AsCd2F2SbSr2 (P4mm) by HSE06 => complexity factor of the holes in HSE06 3.9, hole mass in HSE06, in the lightest direction 0.30 mₑ, least vertical distance from the holes' band to the next, near its edge, in HSE06 0.28 eV, assured complexity factor of the holes in HSE06 3.4, assured density-of-states mass of the holes in HSE06 0.98 mₑ
AsCaCdF (P4/nmm) by HSE06 => complexity factor of the holes in HSE06 3.8, hole mass in HSE06, in the lightest direction 0.40 mₑ, least vertical distance from the holes' band to the next, near its edge, in HSE06 0.16 eV, assured complexity factor of the holes in HSE06 3.2, assured density-of-states mass of the holes in HSE06 1.30 mₑ
Cd3SeTe2 (Cc) by HSE06 => complexity factor of the holes in HSE06 1.2, hole mass in HSE06, in the lightest direction 0.42 mₑ, hole mass in HSE06, in the heaviest direction 0.68 mₑ, least vertical distance from the holes' band to the next, near its edge, in HSE06 0.04 eV, assured complexity factor of the holes in HSE06 1.2, assured density-of-states mass of the holes in HSE06 0.63 mₑ